First-principles data

We ran r2SCAN meta-GGA on N on O's site near the interface of SiO2 on Si(001) (0.3 Å into the Si from interface 2, at a site bonded to 2 Si, Fermi level at the VBM of Si, against N2 molecules and O2 molecules) (remark: one site in one model; includes a wider rearrangement of the stack; its depth differs with its charge; not checked against measurements) and found that its formation energy (charge +1) is 4.34 eV. We ran optB88-vdW//rev-vdW-DF2 on the reaction Si2H6* → 2 SiH3* on Si-terminated NbSi2(10-12) precovered with 3.9 N(CH3)2 per nm² (1.53 nm² cell) (remark: the same calculation in rev-vdW-DF2 missed its lab check on clean surfaces' barriers; the layer rearranges into a higher form than its reference, and a lower one may exist; an adsorbed state may be short-lived; an earlier saddle may be higher) and found that its activation barrier from the adsorbed reactant is 0.33 eV.